Calculations on glassy silicon germanium magnesium oxide (Ge/(Si+Ge+Mg) = 0.24, Mg/(Si+Ge+Mg) = 0.2) with r2SCAN (remark: a learned potential made the glass) yield a static dielectric constant of 5.93.

With r2SCAN, we obtain for glassy HfLaON (21.4 at.% Hf, 18.3 at.% La, 40.4 at.% O and 19.9 at.% N) (remark: a learned potential made the glass) a static dielectric constant of 22.9.